[rVV10] C9H6FNO3Te (space group P-1): bulk modulus = 16 GPa
[PBEsol] GdCaPTe (space group R3m): bulk modulus = 58 GPa
[PBEsol] Zn4Mg2SeTe5 (space group P3m1): bulk modulus = 46 GPa
[EAM (force field)] TiNi5Co (space group I4mm): bulk modulus = 142 GPa
[MACE-MPA-0 (machine-learned potential)] ordered Al0.5Ga0.5TaO4 (space group Cm): bulk modulus = 168 GPa
[MACE-MPA-0 (machine-learned potential)] YZr2Se4 (space group P2/m): bulk modulus = 65 GPa
[PBEsol] Fe12NiPd3 (space group Pm-3m): bulk modulus = 199 GPa
[PBEsol] NiCoAs (space group F-43m): bulk modulus = 189 GPa